DFT results

Formula & Space group & Functional & Result \\
\hline
Ag2MnO2(PO4) & C2/m & r2SCAN+U & worst-axis ρ_0λ 465 ×10⁻¹⁶ Ω m²; transport spin polarization 100 % \\
Ba3PdIn3 & C2/m & r2SCAN & worst-axis ρ_0λ 68.3 ×10⁻¹⁶ Ω m² \\
BaRhIn2 & Cmcm & r2SCAN & worst-axis ρ_0λ 30.8 ×10⁻¹⁶ Ω m² \\
HfTi2Ir2In3 & Amm2 & r2SCAN & worst-axis ρ_0λ 66.6 ×10⁻¹⁶ Ω m² \\
ScZnGa & P6_3/mmc & r2SCAN & worst-axis ρ_0λ 14.6 ×10⁻¹⁶ Ω m² \\
La3Ni2Ga3 & P-62m & r2SCAN & worst-axis ρ_0λ 30.8 ×10⁻¹⁶ Ω m² \\
La2IrAl8 & P4/mmm & r2SCAN & worst-axis ρ_0λ 35.6 ×10⁻¹⁶ Ω m² \\
Ba3SrAg & Cm & r2SCAN & worst-axis ρ_0λ 86.7 ×10⁻¹⁶ Ω m²; transport spin polarization 12 % \\
V4WIr5 & P4/mmm & r2SCAN & worst-axis ρ_0λ 10.7 ×10⁻¹⁶ Ω m²; transport spin polarization 3 % \\
ordered Ba0.5Ca0.5MgIn & P-3m1 & r2SCAN & worst-axis ρ_0λ 30.3 ×10⁻¹⁶ Ω m² \\
Sr2PtSbN & P4/mmm & r2SCAN+rVV10 & worst-axis ρ_0λ 205 ×10⁻¹⁶ Ω m² \\
CoGaGe & Pnma & r2SCAN & worst-axis ρ_0λ 21.8 ×10⁻¹⁶ Ω m² \\
Pt5Ga3 & Cmmm & r2SCAN & worst-axis ρ_0λ 30.9 ×10⁻¹⁶ Ω m² \\
Ba2SrOsO6 & I4/m & r2SCAN & worst-axis ρ_0λ 331 ×10⁻¹⁶ Ω m² \\
MnAl2Si & P6_3/mmc & r2SCAN & worst-axis ρ_0λ 48.7 ×10⁻¹⁶ Ω m² \\
VCr5Ir6 & Immm & r2SCAN & worst-axis ρ_0λ 17.1 ×10⁻¹⁶ Ω m² \\
LaCm2N3 & C2/m & r2SCAN & worst-axis ρ_0λ 129 ×10⁻¹⁶ Ω m²; transport spin polarization 97 % \\
PuSbTe & P4/nmm & r2SCAN+rVV10 & worst-axis ρ_0λ 693 ×10⁻¹⁶ Ω m² \\
La4CuMn3O12 & P-1 & r2SCAN+U & worst-axis ρ_0λ 344 ×10⁻¹⁶ Ω m²; transport spin polarization 100 % \\
Pd3B & Pnma & r2SCAN & worst-axis ρ_0λ 19.4 ×10⁻¹⁶ Ω m² \\
Nb2Ga3 & Fdd2 & r2SCAN & worst-axis ρ_0λ 17.6 ×10⁻¹⁶ Ω m² \\
La6SiP2S3 & C2/m & r2SCAN+rVV10 & worst-axis ρ_0λ 27.5 ×10⁻¹⁶ Ω m² \\
NbV2Rh & P42/mmc & r2SCAN & worst-axis ρ_0λ 14.7 ×10⁻¹⁶ Ω m² \\
Sr2Ag4Zn5 & Fmmm & r2SCAN & worst-axis ρ_0λ 15.7 ×10⁻¹⁶ Ω m² \\